Al3V (I4/mmm), off-center Cl on V's site, D022 structure by LAK + defect scattering theory (remark: not checked against measurements; only the initial slope, as a whole at.% may add far less) => residual resistivity in the dilute limit (averaged over directions) 195 μΩ cm per at.%
α-cristobalite SiO2(101) with 4.9 single silanols per nm², C atom (in C9H17HfN2O3; bonded to H, 2 C and Hf; one of 5 alike) of the adsorbed product of the step O-Hf(C5H5)(NMe2)2* + O3 → O-Hf(C5H5)(NMe2)(NMeCH2-OOOH)* (earlier: HfCp(NMe2)3 binds at O-H and loses NMe2 as HNMe2), coverage 0.61 per nm² by HSE06 ΔSCF on r2SCAN+rVV10 geometries (remark: its lab check passed, but had no case like this; the product may have lower forms) => core-level C 1s binding energy (from the vacuum level of the adsorbate-free surface, calibrated to one measured line) 290.36 eV
reaction of SiHCl3 with Si2H6 to form SiH3SiHCl2 and SiH3Cl in the gas phase by transition-state theory with Eckart tunneling on ωB97M-V//ωB97X-D3(BJ) (remark: not checked against measurements) => log10 of the reaction probability per collision (100 °C, high-pressure limit) -39.5, log10 of the reaction probability per collision (200 °C, high-pressure limit) -32.3, log10 of the reaction probability per collision (300 °C, high-pressure limit) -27.5, log10 of the reaction probability per collision (400 °C, high-pressure limit) -24.2
H-decorated O vacancy near the interface of amorphous SiO2 on amorphous InGaZnO4, 2.2 Å into the a-InGaZnO4 from interface 1 by HISS (remark: one site in one model; a lower structure may be missing; the passivant doesn't stay bonded at the defect; includes a wider rearrangement of the stack; its depth differs with its charge; not checked against measurements) => passivation reaction energy (negative if exothermic) exchanging atoms with H2 molecules (Fermi level at mid-gap of amorphous InGaZnO4) -2.20 eV
ordered In0.125Al0.875N (#8), Fe(i) center, chemically ordered alloy, elemental reservoirs (Δμi = 0 for all species) by HSE06 (remark: a lower state may be missing; a hybrid suits this metal reservoir poorly; not checked against measurements) => formation energy with Fermi level in mid gap 4.37 eV, most stable charge with Fermi level in mid gap 1 e, formation energy with Fermi level at valence band top (charge +3) -0.50 eV, formation energy with Fermi level at valence band top (charge +2) -0.01 eV, formation energy with Fermi level at valence band top (charge +1) 2.09 eV, formation energy with Fermi level at valence band top (charge 0) 5.82 eV
In2O3 (cubic, Ia-3) with 6.25% Ta occupancy of the In sublattice (1.9×10²¹ cm⁻³), periodic supercell, dopant charge state q = 0, site next to 6 O, undoped r2SCAN cell parameters, site point group 2, SOC not included by HSE06 on r2SCAN geometries (remark: not checked against measurements; another form is close in energy, and other methods may prefer it; the band is ill-defined at some k-points) => Fermi level above the conduction band edge 2.195 eV
In2O3 (amorphous), O atom (bonded to 4 In; 3.06 Å from the defect) at an O vacancy (charge 0; the missing O was bonded to 4 In; nearest metals In at 1.8 Å, In at 2.0 Å, In at 2.6 Å, In at 3.0 Å and In at 3.7 Å) by LAK on r2SCAN geometries (remark: such values missed their lab check; a learned potential made the glass; it may ionize in a larger cell) => quadrupole coupling C_Q of ¹⁷O -2.83 MHz
aqueous half-reaction [MoOCl(OH)2(H2O)2] + e⁻ ⇌ [MoCl(OH)4(H2O)]⁻ by PBE0-D3(BJ)/SMD//B3LYP-D4 with 12 explicit outer waters (remark: the method's mean absolute error on like measurements is 0.19 V) => standard reduction potential vs SHE -0.41 V